r²SCAN+rVV10 run on α-cristobalite SiO2(101) with 4.9 single silanols per nm², reaction O-Hf(C5H5)(NMe2)2* + H2O + H2O → O-Hf(C5H5)(NMe2)(OH)* + HNMe2 + H2O (co-reactant's ligand exchange; following O-H* + HfCp(NMe2)3 → O-Hf(C5H5)(NMe2)2* + HNMe2; the grafted Hf is bonded to one O of the surface), 1.63 nm² cell finished: d_Hf-O (new bond, final state) = 1.91 Å
r²SCAN+rVV10 run on amorphous HfO2 with 6.7 OH/nm², reaction OH* + CF3COOH → O2CCF3* + H2O, lateral cell area: 1.19 nm² (remark: one patch of a glass that a learned potential made) finished: r(Hf–O) for the bond formed, product structure = 2.30 Å
r²SCAN+rVV10 run on hydroxylated m-ZrO2(-111) with 4.5 bridging OH/nm², reaction O-H* + HfCp(NMe2)3 → O-Hf(C5H5)(NMe2)2* + HNMe2 (HfCp(NMe2)3 = (cyclopentadienyl)tris(dimethylamido)hafnium), lateral cell area: 1.33 nm² finished: r(Hf–O) for the bond formed, product structure = 1.92 Å